DFT results

Compound	Symmetry	Theory	Result
ScTaB₄	P6/mmm, no. 191	r2SCAN	elastic tensor component C11 635 GPa; elastic tensor component C12 57.5 GPa; elastic tensor component C13 115 GPa; elastic tensor component C33 440 GPa; elastic tensor component C44 254 GPa
C₁₀H₈N₂O₆V₂Zn	P1̄, no. 2	r2SCAN+rVV10	elastic tensor component C44 9.5 GPa; elastic tensor component C55 22.6 GPa; elastic tensor component C66 11.4 GPa; elastic tensor component C14 1.4 GPa; elastic tensor component C15 4.9 GPa; elastic tensor component C16 6.2 GPa
Sr₂La₂CuTi₃O₁₂	P4/mmm, no. 123	r2SCAN	elastic tensor component C11 306 GPa; elastic tensor component C12 82.2 GPa; elastic tensor component C13 85.3 GPa; elastic tensor component C33 155 GPa; elastic tensor component C44 48.9 GPa; elastic tensor component C66 99.2 GPa
C₃₂H₃₀Cu₂N₆O₆	P1̄, no. 2	r2SCAN+rVV10	elastic tensor component C24 1.7 GPa; elastic tensor component C25 1.6 GPa; elastic tensor component C26 6.4 GPa; elastic tensor component C34 -2.2 GPa; elastic tensor component C35 9.1 GPa; elastic tensor component C36 -3.1 GPa
Ti₅MnRu₆	Immm, no. 71	r2SCAN	elastic tensor component C11 364 GPa; elastic tensor component C12 133 GPa; elastic tensor component C13 171 GPa; elastic tensor component C22 401 GPa; elastic tensor component C23 133 GPa; elastic tensor component C33 366 GPa
Sc2GaTe	Cmcm	r2SCAN	elastic tensor component C11 123 GPa; elastic tensor component C12 46.4 GPa; elastic tensor component C13 51.1 GPa; elastic tensor component C22 89.2 GPa; elastic tensor component C23 41.0 GPa; elastic tensor component C33 129 GPa
GdCuW₂O₈	P1̄, no. 2	r2SCAN	elastic tensor component C44 45.8 GPa; elastic tensor component C55 51.9 GPa; elastic tensor component C66 53.3 GPa; elastic tensor component C14 -1.3 GPa; elastic tensor component C15 16.1 GPa; elastic tensor component C16 -2.0 GPa
Mg₃IrAl₃Si₂	P6̄2m, no. 189	r2SCAN	elastic tensor component C11 139 GPa; elastic tensor component C12 66.8 GPa; elastic tensor component C13 74.9 GPa; elastic tensor component C33 139 GPa; elastic tensor component C44 50.2 GPa
Gd3Ni7B2	P63/mmc	r2SCAN	elastic tensor component C11 238 GPa; elastic tensor component C12 94.9 GPa; elastic tensor component C13 91.3 GPa; elastic tensor component C33 255 GPa; elastic tensor component C44 63.9 GPa
Ti₂Co₂Cu₂GaAl	P4̄m2, no. 115	r2SCAN	elastic tensor component C11 289 GPa; elastic tensor component C12 52.7 GPa; elastic tensor component C13 123 GPa; elastic tensor component C33 216 GPa; elastic tensor component C44 118 GPa; elastic tensor component C66 46.5 GPa
Sr₄AsNTe	Cmcm, no. 63	r2SCAN+rVV10	elastic tensor component C44 22.1 GPa; elastic tensor component C55 44.8 GPa; elastic tensor component C66 24.7 GPa
SnGeSe₂	P2₁/m, no. 11	r2SCAN+rVV10	elastic tensor component C44 17.9 GPa; elastic tensor component C55 18.3 GPa; elastic tensor component C66 37.5 GPa; elastic tensor component C15 -1.1 GPa; elastic tensor component C25 1.3 GPa; elastic tensor component C35 2.3 GPa
CuAl₂Si₂O₇F₂	Pnma, no. 62	r2SCAN	elastic tensor component C44 96.5 GPa; elastic tensor component C55 92.2 GPa; elastic tensor component C66 77.1 GPa
Ca₈Mg₂Ir	C2/m, no. 12	r2SCAN	elastic tensor component C11 32.4 GPa; elastic tensor component C12 18.3 GPa; elastic tensor component C13 18.8 GPa; elastic tensor component C22 40.7 GPa; elastic tensor component C23 14.1 GPa; elastic tensor component C33 42.6 GPa
Ca2Ni3	Cmce	r2SCAN	elastic tensor component C44 34.9 GPa; elastic tensor component C55 52.0 GPa; elastic tensor component C66 27.1 GPa
AgCrGeSe₃	Cmcm, no. 63	r2SCAN	elastic tensor component C44 16.7 GPa; elastic tensor component C55 27.2 GPa; elastic tensor component C66 24.8 GPa